{"compound": "PbIn2PuO8", "space_group": "Cmmm", "method": "DFT-r2SCAN", "absolute local spin moment on Pu including SOC [μ_B]": 1.94}
{"compound": "Y3Pd2Zn9", "space_group": "No. 71", "method": "DFT-r2SCAN", "N(E_F) [per eV per atom]": 0.49}